Calculated properties

a-InGaZnO₄ at a low density of 5.53 g/cm³, Zn atom (bonded to 5 O; 3.57 Å from the defect) at an O vacancy holding one H (charge -1; as H on metal; the missing O was bonded to 2 In and 1 Zn; nearest metals In at 2.0 Å, In at 2.1 Å, Zn at 2.7 Å, Zn at 3.5 Å and In at 3.6 Å) by HSE06 on r2SCAN geometries (remark: such values missed their lab check; a learned potential made the glass; it may ionize in a larger cell; metals trap two of the electrons, and in HSE06 such forms are almost never as stable as charge +1) -> ⁶⁷Zn C_Q -18.1 MHz